Crystal; Symmetry; System; Functional; Result
Sn3ZnHf5; #193; 119Sn Mössbauer effect; r2SCAN meta-GGA; "Sn isomer shift relative to CaSnO3 or SnO2 1.61 mm/s; Mössbauer quadrupole splitting of tin -0.64 mm/s; principal EFG component V_zz at the Sn site 6.79 ×10²¹ V/m²; η_Q(Sn) 0.95"
AlNi3Ca3; #63; -; r2SCAN meta-GGA; "nickel 3d occupation number per atom 9.1; band center ε_3d − E_F of occupied Ni states -1.68 eV; aluminum 3p occupation number per atom 2.8; band center ε_3p − E_F of occupied Al states -2.53 eV"
C11H13F3O7; P21; -; r2SCAN+rVV10; formation energy from the elements -0.68 eV/atom
Bi4Y5Se; #87; -; r2SCAN+rVV10; "Re(ε) at 633 nm 11; imaginary relative permittivity (2nk) at 633 nm 11"
RaAgO2; P4/mmm; -; r2SCAN meta-GGA; "450 nm reflectance 13 %; 550 nm reflectance 21 %; 633 nm reflectance 39 %; 650 nm reflectance 42 %"
HgI3; C2; -; r2SCAN shifted to the HSE06 gap with spin–orbit coupling; "long-wavelength limit of the optical refractive index n_∞ 2.52; high-frequency dielectric constant 6.36; n(589 nm) 3.02; birefringence Δn at long wavelengths 0.825; Δn at 589 nm 1.470; threshold energy for direct absorption of 1 per micrometer 2.25 eV"
RbNaPtP2; Cmcm; -; r2SCAN meta-GGA; "elastic tensor component C44 22.2 GPa; elastic tensor component C55 12.3 GPa; elastic tensor component C66 19.7 GPa"
CdYCsBr6; #149; -; r2SCAN+rVV10; "in-plane (ab) hole effective mass 5.1 m0; c-axis hole mass m_h,c 26 m0"